DFT results

crystal & space group & case & theory & remark & result \\
\hline
Si at the Σ7 (321)[-111] symmetric tilt grain boundary in bcc W & - & one solute atom per 0.94 nm² & DFT-r2SCAN & this method missed its lab check & E$_{seg}$ at the most favorable segregation site, relative to a substitutional site in bulk W (negative if bound) -1.31 eV \\
amorphous In-Ga-Zn oxide (In:Ga:Zn = 1:1:4) & - & Zn atom (bonded to 4 O; 3.78 Å from the defect) at an O vacancy holding one H (charge +1; as H on metal; the missing O was bonded to 1 In and 3 Zn; nearest metals Zn at 1.8 Å, Zn at 1.8 Å, Zn at 2.0 Å, In at 2.4 Å and Ga at 3.6 Å) & DFT-r2SCAN & such values missed their lab check; a learned potential made the glass & zinc-67 quadrupolar coupling C_Q -22.2 MHz; asymmetry η$_{Q}$ of the quadrupole coupling tensor 0.75 \\
the second intermediate in the aqueous cleavage of the Al-N bond of AlCl2(H2O)-NHAl(OH)2(H2O) (a cluster model of AlN) by HF2⁻ & - & 3 further explicit waters, etchant at 1 mol/L, a path on which the metal first binds the new group; at this point: with the bond whole and a new group other than water on the metal & B3LYP-D4/C-PCM & - & internuclear distance of the scissile Al–N bond to the leaving group 1.929 Å \\
amorphous oxide with a metal composition of In:Ga:Zn = 3:2:1 & - & In atom (neighbours O at 2.14, 2.14, 2.15, 2.18 and 2.22 Å; nearest metal Ga at 3.03 Å; 2.02 Å from the defect) at an O vacancy (charge +2; the missing O was bonded to 3 In; nearest metals In at 2.0 Å, In at 2.3 Å, In at 2.4 Å, Ga at 3.1 Å and Ga at 3.4 Å) & DFT-r2SCAN & such values missed their lab check, which had only other elements; a learned potential made the glass & ¹¹⁵In quadrupole coupling C_Q (eQV_zz/h) 231 MHz; asymmetry η$_{Q}$ of the quadrupole coupling tensor 0.50 \\
near-interface C_Si centre for SiO$_{2}$ on the polar faces of 4H-SiC, interface model 3 & - & 0.8 Å into the 4H-SiC from interface 1, the Si face, (0001), of 4H-SiC against SiO2, at a site bonded to 3 C + 1 O & DFT-r2SCAN & one site in one model; the same calculation in HSE06 missed its lab check & ε(0/-1) − E$_{VBM}$, 4H-SiC 1.82 eV \\
monoclinic HfO2 & P21/c & Zr on Hf's site next to interstitial Li, charge +1, atom: O with 1 Li at 1.81 Å, 2 Hf at 2.11 Å and 1 Zr at 2.18 Å, 1.8 Å from the defect & DFT-r2SCAN & - & ground-state Bader charge of O -1.35 e; Bader charge difference Δq of O (defective minus pristine crystal) -0.06 e \\
InGaZnO4 (R3m) with Te on 11.1% of the In sites (1.4×10²¹ cm⁻³) & - & crystal with Ga and Zn in separate layers, periodic array of neutral dopants, at the undoped r2SCAN lattice, site symmetry m, no spin-orbit coupling & HSE06 on r2SCAN geometries & not checked against measurements; another form is close in energy, and other methods may prefer it & cell volume times rms matrix element of the dopant potential between conduction states separated by 0.73 Å⁻¹ and lying 1.51 eV from the band edge 120 eV Å³ \\
amorphous oxide with a metal composition of In:Ga:Zn = 1:4:1 & - & Ga atom (neighbours O at 1.93, 1.99, 2.03 and 2.05 Å; H at 1.82 Å; nearest metal Ga at 2.97 Å; 1.67 Å from the defect) at an O vacancy holding one H (charge 0; as H on metal; the missing O was bonded to 2 Ga; nearest metals Ga at 1.7 Å, Ga at 2.1 Å, Ga at 2.7 Å, Zn at 2.8 Å and Zn at 3.1 Å) & LAK on r2SCAN geometries & not checked against measurements; a learned potential made the glass; it may ionize in a larger cell; the isotropic part lacks core polarization; this form is never the stable one in HSE06 & Ga-69 isotropic HFCC 817 MHz; principal hyperfine parameter A$_{ii}$(⁶⁹Ga), smallest by absolute value 777 MHz; ⁶⁹Ga hyperfine principal value (intermediate in magnitude) 784 MHz; principal value of A(⁶⁹Ga) with the largest magnitude 891 MHz \\
aqueous cleavage of the Ge-Ge bond of Ge(OGeH3)2(GeH3)-GeH3 (a cluster model of germanium under its native oxide) by F⁻ & - & 3 further explicit waters, etchant at 1 mol/L, direct path with no adduct & PBE0-D3(BJ)/SMD//B3LYP-D4 & this method missed its lab check; ωB97M-V's barriers for Ge and SiGe are far above those from measured etch rates & Gibbs free energy barrier at 25 °C (largest rise from the reactants or any preceding minimum) 126.0 kJ/mol; log10 of the pseudo-first-order Eyring rate constant per bond in s⁻¹ at 25 °C and 1 mol/L etchant -9.3 \\
zinc-blende ZnS & F-43m & interstitial N, with the pure elements as reservoirs & rev-vdW-DF2 with HSE06 band edges & a lower state may be missing; not checked against measurements & formation energy (E$_{F}$ = E$_{g}$/2) 3.67 eV; equilibrium charge state for a mid-gap Fermi level 0.00 e \\
W2C & P-31m & F migration by the interstitial mechanism, in the slowest direction, along [001] & r2SCAN+rVV10 + harmonic transition-state theory on rescaled r2SCAN geometries and vibrations & not checked against measurements; most of the impurity would be trapped at vacancies, so a measured diffusivity would be lower; reaching this path from the most stable site may cost more & base-10 logarithm of the diffusivity D (m²/s) at 100 °C -40.2; base-10 logarithm of the diffusivity D (m²/s) at 400 °C -25.3; base-10 logarithm of the diffusivity D (m²/s) at 800 °C -18.4; Arrhenius activation energy E$_{a}$ of diffusion at 400 °C 2.47 eV; log10 of the diffusion pre-exponential factor D$_{0}$ (m²/s) at 400 °C -6.9 \\
N on O's site near the interface of SiO2 on the polar faces of GaN & - & 6.0 Å into the amorphous SiO2 from interface 2, the N face, (000-1), of GaN against SiO2, at a site bonded to 2 Si & DFT-HSE06 & one site in one model; includes a wider rearrangement of the stack; not converged with the cell's size; this method missed its lab check & defect transition level (+2/0) above E$_{V}$ of GaN 1.31 eV; conduction band minimum of GaN minus the (+2/0) charge transition level 1.90 eV; Fermi level above the amorphous SiO$_{2}$ VBM at which charge states +2 and 0 have equal formation energy 2.33 eV; energy from the +2/0 transition level up to the amorphous SiO$_{2}$ CBM 5.14 eV \\
NH-terminated TiN(111) (1 ML of NH on the sites of the next N layer) & - & Cl atom (in Cl3Si; bonded to Si; accepting 2 H bonds from N; one of 3 alike) of the adsorbed product of the step N-H* + SiCl4 → N-SiCl3* + HCl, coverage 1.08 per nm² & r2SCAN+rVV10 & an idealized termination; the product may have lower forms & bonded Cl–Si distance 2.08 Å; smallest hydrogen–acceptor separation in hydrogen bonds donated to this atom by nitrogen 2.45 Å; z coordinate relative to the highest non-hydrogen atom of the slab without adsorbate 2.8 Å \\
an SnS-type monolayer of SnGeSeTe (Ge and Se above, Sn and Te below) & - & relaxed from a polar start & DFT-PBEsol & not checked against measurements; another form is lower than the polar one & effective charge from the dipole moment per metal atom divided by its polar displacement 5.0 e \\
reactant complex of the gas-phase ligand exchange MoHCp(CO)3 + AlCl3 → MoHCl(CO)3 + AlCpCl2 & - & singlet & ωB97X-D3(BJ) & - & Al–C separation for the bond created by the reaction 3.36 Å; Mayer bond order of the new Al–C bond made by the reaction 0.00 \\
Si$_{0.5}$Ge$_{0.5}$(100) bearing OH at the Si end and H at the Ge end of each dimer, zigzagging along the dimer row & - & band of the bend of GeH bonded to three Si (2 modes per cell) at the reacting site after the step O-H* + MoO2Cl2 → O-MoO2Cl* + HCl, 1.2 nm² cell & DFT-PBEsol & not checked against measurements; one random arrangement of the alloy; the product may have lower forms; rough, from few k-points & integrated IR absorption intensity per cell, summed over both in-plane polarisations 590 km/mol \\